When Be16Si16BiAs31 (C2) is calculated with HSEsol, the energy of formation is -0.28 eV/atom.
We ran r²SCAN+rVV10 on Cd2PrSb (P4/mmm, #123) and found that its energy of formation is -0.57 eV/atom.
We ran DFT-r2SCAN on BaYCuSe3 (Cmcm) and found that its energy of formation is -1.85 eV/atom.
When Cu$_3$Ga$_2$O$_{18}$Se$_6$ (P2$_1$/c) is calculated with DFT-r2SCAN, the energy of formation is -1.02 eV/atom.
We ran r²SCAN+rVV10 on AlSb2Te2Cl4 (P-1, #2) and found that its energy of formation is -1.04 eV/atom.
We ran HSE06+D3 on AgCuSiTe$_4$Zn (I$\bar{4}$) and found that its energy of formation is -0.19 eV/atom.
We ran r²SCAN+rVV10 on B$_2$Ir$_2$La (Fddd) and found that its energy of formation is -0.83 eV/atom.
When Bi$_{11}$F$_{36}$Sb (C2) is calculated with r²SCAN0, the energy of formation is -2.59 eV/atom.
We ran DFT-r2SCAN on Sc6ReO12 (R-3) and found that its energy of formation is -3.40 eV/atom.
We ran DFT-r2SCAN on WHg7As16 (P1) and found that its energy of formation is 0.17 eV/atom.
When AlMn$_2$Pd$_4$Sn (P4/mmm) is calculated with DFT-r2SCAN, the energy of formation is -0.62 eV/atom.
We ran r²SCAN+rVV10 on AgPbSbTe$_3$ (Imm2) and found that its energy of formation is -0.20 eV/atom.
We ran r²SCANh on NaCu11(PO4)4 (Cm) (no spin) and found that its energy of formation is -1.41 eV/atom.
We ran DFT-r2SCAN on Ge$_{32}$PtSi$_{31}$ (P$\bar{4}$3m) and found that its energy of formation is 0.03 eV/atom.
We ran DFT-r2SCAN on AgIn$_5$S$_8$ (F$\bar{4}$3m) and found that its energy of formation is -0.73 eV/atom.
We ran HSEsol on Ca$_{15}$MnSb$_{16}$Sr$_8$ (Cm) and found that its energy of formation is -1.15 eV/atom.
When tantalum ditelluride (P6$_3$/mmc) is calculated with DFT (LDA), the energy of formation is -0.33 eV/atom.
When spinel CdDy$_2$S$_4$ is calculated with r²SCAN+rVV10, the energy of formation is -1.95 eV/atom.
We ran DFT-r2SCAN on K$_2$Se$_3$Sn (P2$_1$/c) and found that its energy of formation is -1.06 eV/atom.
When CaO$_6$SrTi$_2$ (Cmcm) is calculated with DFT-r2SCAN, the energy of formation is -3.45 eV/atom.
When AsNiTi (Pnma) is calculated with DFT-r2SCAN, the energy of formation is -0.83 eV/atom.
When Fe$_4$Tc (Fmmm) is calculated with DFT-r2SCAN, the energy of formation is 0.03 eV/atom.
We ran r²SCANh on CdCo7B16O32 (C2) and found that its energy of formation is -2.26 eV/atom.
When CHf$_6$ (P$\bar{3}$1m) is calculated with DFT-r2SCAN, the energy of formation is -0.28 eV/atom.